{"compound": "BaLaAgSe2S", "space_group": "Cmcm, orthorhombic", "system": "(001) facet, terminated by a half-occupied layer of BaAgS, with Se beneath, from the bulk band edges", "method": "r2SCAN+rVV10", "IP [eV]": 4.77}
{"compound": "CdZnTe2", "space_group": "P-4m2, tetragonal", "system": "Cd_i center", "method": "r2SCAN+rVV10 with HSE06 band edges", "remark": "further charges may be stable", "PL FWHM (300 K, hole capture, initial charge +1) [eV]": 0.30}
{"compound": "KYO2", "space_group": "R-3m, rhombohedral", "system": "(10-11) facet, terminated by a half-occupied layer of K, with O beneath, from the bulk band edges", "method": "DFT (r2SCAN)", "IP [eV]": 3.85}
{"compound": "Ni2SiO4 spinel", "system": "V_Ni^× center, Ni-rich conditions", "method": "r2SCAN+U", "defect formation energy [eV]": 4.72}